First-principles data

formula  symmetry  system  method  remark  result
Si(OEt)4 adsorbed on Mo(110), with half a layer of O in threefold hollows (2×1)  -  molecularly adsorbed at 0.89 per nm²  r2SCAN+rVV10  at best metastable, as a reacted form is lower in r2SCAN+rVV10  energy cost of deforming the surface to its adsorbed geometry 0.11 eV; deformation energy of the adsorbate 0.42 eV; interaction energy between the distorted adsorbate and distorted surface -2.20 eV; dispersion component of the adsorption energy from the nonlocal correlation functional -1.09 eV
InGaZnO4 (amorphous, low density, 4.75 g/cm³)  -  O atom (bonded to 1 In and 2 Ga; 3.64 Å from the defect) at interstitial H (charge +1; as a hydroxyl; nearest metals Ga at 2.5 Å, Ga at 2.5 Å, Zn at 2.6 Å, In at 2.9 Å and In at 3.2 Å)  DFT-r2SCAN  such values missed their lab check; a learned potential made the glass; the structure isn't a minimum in HSE06  ¹⁷O NMR quadrupolar coupling parameter C_Q 4.86 MHz; electric-field-gradient (EFG) asymmetry η 0.52
the gas-phase reaction MoOF3 → MoOF2 + F  -  -  a collision-limit estimate on ωB97M(2)//PBE0-D3(BJ) with Lindemann falloff  not checked against measurements  lg(k_upper / s⁻¹) at 300 °C, 100 Pa of N2 -24.8
hydroxylated m-HfO2(-111) with 2.3 terminal and 2.3 bridging OH groups per nm²  -  band of the skeletal bend at C bonded to Mo and O (mixed with the skeletal bend at Mo bonded to five C and O; skeletal bend at O bonded to C and Hf; the 3rd highest in wavenumber of 3 such; 4 modes per cell) at the reacting site after the step Mo(CO)6 → Mo(CO)5* + CO, computational cell 1.3 nm² in area  r2SCAN+rVV10  the product may have lower forms  contribution of the assigned motion to the band 34 %
Pt(111) with adsorbed CF3  -  -  r2SCAN+rVV10//rev-vdW-DF2  the same calculation in rev-vdW-DF2 missed its lab check  formation energy relative to HF(g), CH4(g) and H2(g) 1.88 eV
a-In–Ga–Zn–O with cation ratio In:Ga:Zn = 3:2:1  -  Ga atom (bonded to 5 O; 3.53 Å from the defect) at an O vacancy holding one H (charge +1; as H on metal; the missing O was bonded to 2 In and 2 Ga; nearest metals In at 2.0 Å, Ga at 2.3 Å, In at 2.3 Å, Ga at 2.4 Å and In at 2.9 Å)  LAK on r2SCAN geometries  such values missed their lab check; a learned potential made the glass  gallium-71 quadrupolar coupling C_Q 20.0 MHz
substitution step from [TeO(OH)5]⁻ to [Te(C3H2O4)(OH)5]⁻ in water (C3H4O4 consumed, H2O released)  -  ligand, in any protonation state: malonate  r2SCAN-D4/SMD//B3LYP-D4 with 12 explicit outer waters  not checked against measurements, and ωB97M-V/SMD's mean absolute error on binding constants is 1.8 log units  log10 equilibrium constant (25 °C) -1.3
germanium (Ge)  Fd-3m  (111) intrinsic stacking fault, short-period supercell  HSE06 on r2SCAN geometries  the same calculation in r2SCAN missed its lab check on alloys  planar fault energy 68.9 mJ/m²
a-In–Ga–Zn–O with cation ratio In:Ga:Zn = 10:1:1  -  Zn atom (bonded to 4 O at 1.92 to 2.06 Å), quenched, defect-free, sample ID 4  HSE06 on r2SCAN geometries  such values missed their lab check; a learned potential made the glass  zinc-67 quadrupolar coupling C_Q 17.7 MHz
model 2 of the a-SiO2/a-InGaZnO4 interface with a nearby oxygen vacancy  -  3.4 angstroms inside the InGaZnO4 (amorphous) from interface 2  TASK  one site in one model; shallow levels aren't counted; includes a wider rearrangement of the stack; a lower structure may be missing  stable defect charge at EF − EV = 0, with EV that of a-InGaZnO4 2 e; most stable charge state when EF lies at the CBM of a-InGaZnO4 0.00 e
bare Co(0001)  -  surface Co atom (bonded to 9 Co, and to O and Mo of the adsorbate; 0.1 Å below the adsorbate-free surface's top heavy atom) beside the adsorbed product of the step MoO2Cl* → MoO2* + Cl* (earlier: MoO2Cl2 dissociates at its bond to Cl), coverage 1.19 per nm²  r2SCAN+rVV10  the product may have lower forms  d_min(Co–Co) 2.33 Å; d_max(Co–Co) 2.64 Å; interatomic distance of the Co-O bond (substrate to adsorbate) 2.08 Å; interatomic distance of the Co-Mo bond (substrate to adsorbate) 2.56 Å
sapphire (aluminum(III) oxide)  -  Re-on-Al substitution (ReAl)  G0W0@r2SCAN + r2SCAN relaxation energies  spin-orbit coupling matters here, and is left out; less sure for a partly filled d or f shell; the host's gap may be too narrow; not converged with the cell's size; not checked against measurements  E(−/2−) - E_VBM 7.94 eV
adsorbed methanol (MeOH) on the bare (110) facet of NiAl  -  molecularly adsorbed at 1.08 per nm²  RPBE  -  shortest adsorbate–surface O–Al distance 2.13 Å
interstitial Cu in phosphosilicate glass, one P to every eight Si  -  -1 charge state, Fermi level at the middle of the gap, averaged over supercells using the most stable site in each  PBEsol on r2SCAN geometries  not checked against measurements; the glass is a bond-switching model  E_sol (ref. bulk Cu) 2.78 eV; E_sol (ref. free Cu atom) -1.29 eV
wz-GaN:Mg,W with 25% Mg and 8.33% W as percentages of all cation sites  -  zero stress, one Ga32Mg12W4N48 special quasirandom structure (SQS), single-domain  r2SCAN+rVV10  not checked against measurements  piezoelectric coefficient e33 1.03 C/m²; piezoelectric coefficient e31 -0.37 C/m²; piezoelectric coefficient e15 -0.26 C/m²; e31,f -0.72 C/m²
Si0.5Ge0.5(100)(2×1) with one H per dimer atom, after H-to-F exchange of 0.8 H/nm²  -  periodic surface cell, 1.23 nm² in area  rev-vdW-DF2//r2SCAN+rVV10  one random arrangement of the alloy; r2SCAN+rVV10 missed its lab check on level shifts  ΔV_vac relative to the unmodified surface, referenced to the bulk-like potential in the slab interior 0.17 eV
SiHMe3 adsorbed on bare MgO(100)  -  molecularly adsorbed at 0.71 per nm²  r2SCAN+rVV10  -  q_ads (Bader, net) -0.05 e; ΔE_vac on adsorption -0.25 eV
BaAg5  P6/mmm  -  r2SCAN + spin-orbit coupling + Boltzmann transport  the same calculation in r2SCAN missed its lab check  EMFP at 295 K, ∥ a (ρλ product / phonon-limited resistivity) 5.34 nm; electron mean free path λ along c at 295 K, from the ρλ product and the phonon-limited resistivity 7.00 nm; current-weighted electron MFP along a at 295 K 6.76 nm; λe along c (current-weighted, T = 295 K) 7.75 nm
gaseous CH3OO⁺  -  triplet, cation of: methylperoxyl radical  ωB97X-D3(BJ)  the ion is at best metastable  zero-point energy 1.149 eV; lowest harmonic vibrational wavenumber 116 cm-1; highest vibrational frequency in the harmonic approximation 3267 cm-1
H2S adsorbed on bare TiN(111), ending in Ti  -  coverage 1.08 per nm², intact  vdW-DF2  the same calculation in r2SCAN+rVV10 missed its lab check; at best metastable, as a reacted form is lower in r2SCAN+rVV10  energy of adsorption, negative when adsorption is favorable -1.00 eV
interstitial H atom near the interface of a Si3N4 layer on Si(111)  -  3.3 Å from interface 1 in a-Si3N4, bonded to 1 N for q = +1 and to 1 Si for q = -1  DFT-HSE06  one site in one model; one charge is only metastable; this method missed its lab check  defect level (+1/-1) above EV of silicon 1.25 eV; thermodynamic transition level (+1/-1), energy below the conduction band minimum of Si -0.12 eV; +1/-1 trap level above the valence band edge of amorphous Si3N4 2.72 eV; E_CBM(a-Si3N4) − ε(+1/-1) 1.72 eV
clean (100) surface of silicon with p(2×2) ordering of buckled dimers  -  reacted AlMe2(OiPr) (split into C4H10AlO (on Si) and CH3 (on Si)), adsorbate coverage of 0.85 per nm²  r2SCAN on r2SCAN+rVV10 geometries  other products may be lower  ΔE_vac relative to the adsorbate-free surface -1.23 eV
clean Ru(0001) surface  -  reaction Hf(NMe2)4 → C8H23HfN4* + H* (by C-H scission; Hf(NMe2)4 = tetrakis(dimethylamido)hafnium) at a full inhibitor layer of acetylacetone (enol) (bound by Hacac → C5H7O2* + ½ H2; 2.5 per nm²), less one molecule per cell,, 1.57 nm² of surface per supercell  rev-vdW-DF2//r2SCAN+rVV10  not checked against measurements  apparent activation energy relative to the separated reactants -0.22 eV; activation energy Ea referenced to the adsorbed state 0.60 eV; ETS(inhibited) − ETS(uninhibited), each at its best site 2.62 eV; ΔEr for forming the adsorbed products from the non-interacting reactants -0.75 eV
trivalent Si (bonded to one Ge, one O and one Si) with added H near the interface of the HfO2/SiO2 gate dielectric with strained Si0.5Ge0.5(001) lattice-matched to Si  -  depth 0.6 Å in Si0.5Ge0.5 from interface 1, upper Si0.5Ge0.5(001)/SiO2 interface  DFT-HSE06  one site in one model; a lower structure may be missing; this method missed its lab check  binding energy (positive if bound) relative to interstitial H 6.7 Å into the Si0.5Ge0.5 (Fermi level at mid-gap of Si0.5Ge0.5) 2.65 eV; binding energy (positive if bound) relative to interstitial H 6.7 Å into the Si0.5Ge0.5 (Fermi level at the CBM of Si0.5Ge0.5) 2.28 eV